First-principles data

We ran transition-state theory on optB88-vdW//r²SCAN+rVV10 on the reaction [C2H3O]* + Hf(NMe2)4 → NMe2* + [C2H3O]Hf(NMe2)3* (Hf(NMe2)4 = tetrakis(dimethylamido)hafnium) at a full inhibitor layer of acetic acid (bound by AcOH → C2H3O* + O* + ½ H2; 3.9 per nm²) on bare Mo(110) (1.54 nm² cell, gas at 10 Pa) (remark: not checked against measurements; the product can fall back, so it assumes a further step that takes 1 s; with estimated vibrations) and found that its log10 of the net rate per site in s⁻¹ at 150 °C, for this reaction in the absence of competing ones is -9.8, its log10 of the net rate per site in s⁻¹ at 250 °C, for this reaction in the absence of competing ones is -11.6 and its log10 of the net rate per site in s⁻¹ at 350 °C, for this reaction in the absence of competing ones is -12.8.
When the reaction SiMe3(OMe) → SiMe3* + OMe* (SiMe3(OMe) = methoxytrimethylsilane) on clean Cu(111) (lateral cell area 0.88 nm², under 10 Pa of gas) is calculated with transition-state theory on r²SCAN+rVV10 (remark: this method missed its lab check on sticking probabilities; the product can fall back, so it assumes a further step that takes 1 s; with estimated vibrations), the log10 of the net rate per site in s⁻¹ at 150 °C, for this reaction in the absence of competing ones is -11.4, the log10 of the net rate per site in s⁻¹ at 250 °C, for this reaction in the absence of competing ones is -12.0, the log10 of the net rate per site in s⁻¹ at 350 °C, for this reaction in the absence of competing ones is -12.4 and the log10 of the net rate per site in s⁻¹ at 450 °C, for this reaction in the absence of competing ones is -12.6.
We ran transition-state theory on HSE06-D3(BJ)//r²SCAN+rVV10 on the reaction O-H* + Ru(EtCp)(NC4H4) → O-Ru(EtCp)* + pyrrole (Ru(EtCp)(NC4H4) = (ethylcyclopentadienyl)(pyrrolyl)ruthenium) on amorphous Ta$_{2}$O$_{5}$ with 4.7×10¹⁴ OH/cm² (lateral cell area 1.27 nm², under 10 Pa of gas) (remark: r2SCAN+rVV10 missed its lab check on sticking probabilities; a lower path may exist; one patch of a glass that a learned potential made; the slab has a lower form) and found that its log10 of the net rate per site in s⁻¹ at 150 °C, for this reaction in the absence of competing ones is -6.5, its log10 of the net rate per site in s⁻¹ at 250 °C, for this reaction in the absence of competing ones is -1.9, its log10 of the net rate per site in s⁻¹ at 350 °C, for this reaction in the absence of competing ones is 1.0 and its log10 of the net rate per site in s⁻¹ at 450 °C, for this reaction in the absence of competing ones is 2.4.
We ran transition-state theory on optB88-vdW//r²SCAN+rVV10 on the reaction O-H* + MoOCl4 → O-MoOCl3* + HCl at a full inhibitor layer of (dimethylamino)trimethylsilane (bound by SiMe3(NMe2) + H* → SiC3H9* + C2H7N; 2.7 per nm²), less one molecule per cell, on amorphous Al$_{2}$O$_{3}$ with 7.2×10¹⁴ OH/cm² (lateral cell area 1.11 nm², under 10 Pa of gas) (remark: not checked against measurements; one patch of a glass that a learned potential made; the slab has a lower form; with estimated vibrations) and found that its log10 of the net rate per site in s⁻¹ at 250 °C, for this reaction in the absence of competing ones is 4.2, its log10 of the net rate per site in s⁻¹ at 400 °C, for this reaction in the absence of competing ones is 4.1 and its log10 of the net rate per site in s⁻¹ at 550 °C, for this reaction in the absence of competing ones is 4.0.
We ran transition-state theory on r²SCAN+rVV10 on the reaction [C2H3O2]* + Hf(NMe2)4 → NMe2* + [C2H3O2]Hf(NMe2)3* (Hf(NMe2)4 = tetrakis(dimethylamido)hafnium) at a full inhibitor layer of acetic acid (bound by AcOH → C2H3O2* + ½ H2; 7.6 per nm²) on clean Ru(0001) (lateral cell area 1.57 nm², under 10 Pa of gas) (remark: not checked against measurements; from a constrained structure, not a true saddle; the final products' energy is unknown; with estimated vibrations) and found that its log10 of the net rate per site in s⁻¹ at 150 °C, for this reaction in the absence of competing ones is -55.4, its log10 of the net rate per site in s⁻¹ at 250 °C, for this reaction in the absence of competing ones is -46.1 and its log10 of the net rate per site in s⁻¹ at 350 °C, for this reaction in the absence of competing ones is -39.8.
When the reaction MoO2Cl* + H2 → MoHO2* + HCl on amorphous TiO2 with 4.1 OH per nm², carrying the product of O-H* + MoO2Cl2 → O-MoO2Cl* + HCl (1.46 nm² cell, gas at 10 Pa) is calculated with transition-state theory on HSE06-D3(BJ)//r²SCAN+rVV10 (remark: not checked against measurements; one patch of a glass that a learned potential made; the precursor's own reaction is doubtful), the log10 of the net rate per site in s⁻¹ at 150 °C, for this reaction in the absence of competing ones is -13.6, the log10 of the net rate per site in s⁻¹ at 250 °C, for this reaction in the absence of competing ones is -10.6, the log10 of the net rate per site in s⁻¹ at 350 °C, for this reaction in the absence of competing ones is -8.5 and the log10 of the net rate per site in s⁻¹ at 450 °C, for this reaction in the absence of competing ones is -7.0.
We ran transition-state theory on optB88-vdW//r²SCAN+rVV10 on the reaction HfCp(NMe2)3 → C11H22HfN3* + H* (by C-H scission; HfCp(NMe2)3 = (cyclopentadienyl)tris(dimethylamido)hafnium) at a full inhibitor layer of hexanethiol (bound by HexSH → C6H13S* + ½ H2; 6.1 per nm²), less one molecule per cell, on clean W(110) (lateral cell area 1.48 nm², under 10 Pa of gas) (remark: not checked against measurements; from a constrained structure, not a true saddle; the final products' energy is unknown; the inhibitors move aside, over an unknown barrier; the reference layer relaxed to a lower form; with estimated vibrations) and found that its log10 of the net rate per site in s⁻¹ at 150 °C, for this reaction in the absence of competing ones is -67.9, its log10 of the net rate per site in s⁻¹ at 250 °C, for this reaction in the absence of competing ones is -56.3 and its log10 of the net rate per site in s⁻¹ at 350 °C, for this reaction in the absence of competing ones is -48.3.
We ran transition-state theory on HSE06-D3(BJ)//r²SCAN+rVV10 on the reaction [C5H7O2]* + Ru(dmpd)2 → dmpd* + [C5H7O2]Ru(dmpd) (Ru(dmpd)2 = bis(2,4-dimethylpentadienyl)ruthenium) at a full inhibitor layer of acetylacetone (enol) (bound by Hacac + NH2* → C5H7O2* + NH3; 3.4 per nm²) on amorphous Si3N4 with 4.3 NH2 and 4.3 NH per nm² (1.16 nm² cell, gas at 10 Pa) (remark: not checked against measurements; from a constrained structure, not a true saddle; its edge-sharing tetrahedra may be unusually reactive; one patch of a glass that a learned potential made; the final products' energy is unknown; the slab has a lower form; with estimated vibrations) and found that its log10 of the net rate per site in s⁻¹ at 150 °C, for this reaction in the absence of competing ones is -91.6, its log10 of the net rate per site in s⁻¹ at 250 °C, for this reaction in the absence of competing ones is -74.5 and its log10 of the net rate per site in s⁻¹ at 350 °C, for this reaction in the absence of competing ones is -62.9.
When the reaction O-H* + AlCl3 → O-AlCl2* + HCl at a full inhibitor layer of (dimethylamino)trimethylsilane (bound by SiMe3(NMe2) + H* → SiC3H9* + C2H7N; 0.7 per nm²) on methylated amorphous SiO2 (a model of SiOCH), with 2.8 Si-CH3 and 1.4 OH per nm² (1.45 nm² cell, gas at 10 Pa) is calculated with transition-state theory on HSE06-D3(BJ)//r²SCAN+rVV10 (remark: not checked against measurements; from a constrained structure, not a true saddle; one patch of a glass that a learned potential made; the slab may have a lower form; with estimated vibrations), the log10 of the net rate per site in s⁻¹ at 150 °C, for this reaction in the absence of competing ones is -8.1, the log10 of the net rate per site in s⁻¹ at 250 °C, for this reaction in the absence of competing ones is -6.1 and the log10 of the net rate per site in s⁻¹ at 350 °C, for this reaction in the absence of competing ones is -5.1.
We ran transition-state theory on optB88-vdW//r²SCAN+rVV10 on the reaction O-H* + Ru(tmm)(CO)3 → O-Ru(CO)3(tmm·H)* (Ru(tmm)(CO)3 = tricarbonyl(trimethylenemethane)ruthenium) at a full inhibitor layer of 3-hexyne (bound by hexyne + H* → C6H11*; 2.5 per nm²) on amorphous HfO2 with 6.7 OH per nm² (1.19 nm² cell, gas at 10 Pa) (remark: not checked against measurements; one patch of a glass that a learned potential made; the product can fall back, so it assumes a further step that takes 1 s; with estimated vibrations) and found that its log10 of the net rate per site in s⁻¹ at 150 °C, for this reaction in the absence of competing ones is -24.6, its log10 of the net rate per site in s⁻¹ at 250 °C, for this reaction in the absence of competing ones is -21.7 and its log10 of the net rate per site in s⁻¹ at 350 °C, for this reaction in the absence of competing ones is -20.5.
When the reaction HfCl4 → HfCl3* + Cl* at a full inhibitor layer of acetylacetone (enol) (bound by Hacac → C5H7O2* + ½ H2; 3.4 per nm²), less one molecule per cell, on bare TiN(100) (1.78 nm² cell, gas at 10 Pa) is calculated with transition-state theory on r²SCAN+rVV10 (remark: not checked against measurements; from a constrained structure, not a true saddle; the rate leaves out the wait in a deeper state, so may be far too fast; the top may be a constrained point on the way into the layer; with estimated vibrations), the log10 of the net rate per site in s⁻¹ at 150 °C, for this reaction in the absence of competing ones is 4.2, the log10 of the net rate per site in s⁻¹ at 250 °C, for this reaction in the absence of competing ones is 4.1 and the log10 of the net rate per site in s⁻¹ at 350 °C, for this reaction in the absence of competing ones is 4.1.
When the reaction Ru(tmm)(CO)3 → Ru(tmm)(CO)2* + CO (Ru(tmm)(CO)3 = tricarbonyl(trimethylenemethane)ruthenium) at a full inhibitor layer of (dimethylamino)trimethylsilane (bound by SiMe3(NMe2) + H* → SiC3H9* + C2H7N; 2.5 per nm²), less one molecule per cell, on amorphous Si$_{2}$N$_{2}$O substrate exposing 1.7 NH$_{2}$, 3.4 OH and 3.4 NH sites per square nanometer (lateral cell area 1.18 nm², under 10 Pa of gas) is calculated with transition-state theory on HSE06-D3(BJ)//r²SCAN+rVV10 (remark: not checked against measurements; its edge-sharing tetrahedra may be unusually reactive; one patch of a glass that a learned potential made; the slab has a lower form; with estimated vibrations), the log10 of the net rate per site in s⁻¹ at 150 °C, for this reaction in the absence of competing ones is -15.5, the log10 of the net rate per site in s⁻¹ at 250 °C, for this reaction in the absence of competing ones is -12.6 and the log10 of the net rate per site in s⁻¹ at 350 °C, for this reaction in the absence of competing ones is -10.5.
When the reaction [C5H7O2]* + Ru(tmm)(CO)3 → [C5H7O2]Ru(tmm)(CO)2* + CO (Ru(tmm)(CO)3 = tricarbonyl(trimethylenemethane)ruthenium) at a full inhibitor layer of acetylacetone (enol) (bound by Hacac + OH* → C5H7O2* + H2O; 2.8 per nm²), less one molecule per cell, on wurtzite CoO(0001) with 5.7 bridging OH per nm² (a model of cobalt's native oxide) (1.40 nm² cell, gas at 10 Pa) is calculated with transition-state theory on optB88-vdW//r²SCAN+rVV10 (remark: not checked against measurements; a higher saddle may lie on the way; other bonds change too; this method nearly closes the oxide's gap; with estimated vibrations), the log10 of the net rate per site in s⁻¹ at 150 °C, for this reaction in the absence of competing ones is -22.8, the log10 of the net rate per site in s⁻¹ at 250 °C, for this reaction in the absence of competing ones is -18.6 and the log10 of the net rate per site in s⁻¹ at 350 °C, for this reaction in the absence of competing ones is -15.8.
When the reaction O-H* + MoO2Cl2 → O-MoO2Cl* + HCl at a full inhibitor layer of aniline (bound by aniline + OH* → C6H6N* + H2O; 2.3 per nm²) on hydroxylated m-ZrO$_{2}$(-111) surface (4.5 bridging OH/nm²) (lateral cell area 1.33 nm², under 10 Pa of gas) is calculated with transition-state theory on optB88-vdW//r²SCAN+rVV10 (remark: not checked against measurements; from a constrained structure, not a true saddle; the products lie above the transition state; the separated products may be too high; with estimated vibrations), the log10 of the net rate per site in s⁻¹ at 250 °C, for this reaction in the absence of competing ones is -1.3, the log10 of the net rate per site in s⁻¹ at 400 °C, for this reaction in the absence of competing ones is 1.6 and the log10 of the net rate per site in s⁻¹ at 550 °C, for this reaction in the absence of competing ones is 1.3.
When the reaction O-H* + Hf(NMe2)4 → O-Hf(NMe2)3* + HNMe2 (Hf(NMe2)4 = tetrakis(dimethylamido)hafnium) at a full inhibitor layer of ethanol (bound by EtOH + OH* → C2H5O* + H2O; 3.4 per nm²) on amorphous MoO$_{3}$ with 4.1 × 10¹⁴ OH/cm² (model of Mo native oxide) (lateral cell area 1.46 nm², under 10 Pa of gas) is calculated with transition-state theory on rev-vdW-DF2//r²SCAN+rVV10 (remark: not checked against measurements; a structure isn't fully relaxed; from a constrained structure, not a true saddle; may be too low, as electrons probably enter the slab's coarsely sampled conduction band; one patch of a glass that a learned potential made; with estimated vibrations), the log10 of the net rate per site in s⁻¹ at 150 °C, for this reaction in the absence of competing ones is 3.9, the log10 of the net rate per site in s⁻¹ at 250 °C, for this reaction in the absence of competing ones is 2.8 and the log10 of the net rate per site in s⁻¹ at 350 °C, for this reaction in the absence of competing ones is 1.8.